Crystal	Space group	System	Method	Net spin moment of the cell [μB]	Largest spin moment on one atom [μB]
RbCu2Br3	Cmcm, No. 63	sulfur substituting for bromine (4-fold site), 1/12 substitution	WC	0.997	0.187